According to HSE06@PBE, Cd2SeTe (F-43m) has a calculated bandgap of 0.9 eV.
At the HSE06@PBE level, In4ZnCdO8 (F-43m, no. 216) shows a calculated bandgap of 2.4 eV.
According to r2SCAN+D3(BJ), NaAsNF (R3m, no. 160) has a calculated bandgap of 1.7 eV.
According to HSE06@PBE, BiAgO2 (C2/m, no. 12) (uniaxially strained by +2.4% along [001]) has a calculated bandgap of 2.4 eV.
According to PBEsol0, PtZrSi (F-43m, no. 216) has a calculated bandgap of 2.6 eV.
Measurements on NaNbO3 (Pbcm) find a band gap of 3.4 eV (approximate typical value). At the GW (G₀W₀@PBE) level, NaNbO3 (sodium niobate) (P4mm, no. 99) shows a calculated bandgap of 3.0 eV.
At the vdW-DF-cx level, InTi3N (Pm-3m, no. 221) shows a calculated bandgap of 0.0 eV.
According to PBEsol, CaHfS3 (calcium hafnium sulfide) (P3m1, no. 156) (using the SrHfS3 cell parameters) has a calculated bandgap of 1.1 eV.
According to PBE0, Sn2ScKO6 (Amm2, no. 38) (pressurized to 16 GPa) has a calculated bandgap of 5.0 eV.
Measurements on unstrained GaN (zincblende, F-43m) find a band gap of 3.3 eV (0 K). At the HSE06 level, zinc-blende GaN (F-43m) (+0.8% uniaxial strain along [001]) shows a calculated bandgap of 2.8 eV.
At the r2SCAN+D3(BJ) level, Ga5Ca (F-43m, no. 216) shows a calculated bandgap of 0.0 eV.
At the PBE level, ZnSn2F6 (Immm, no. 71) shows a calculated bandgap of 3.0 eV.